Within r2SCAN+rVV10, AgSiTe₂ (space group #7) is found to have a theoretical density of 5.49 g cm⁻³, an energy above the lowest-energy combination of other phases of 14 meV atom⁻¹ and an atomization energy per atom of 3.33 eV atom⁻¹.
Within HSE06, GeReTeS2 (space group P21/c) is found to have a calculated band gap of 0.96 eV.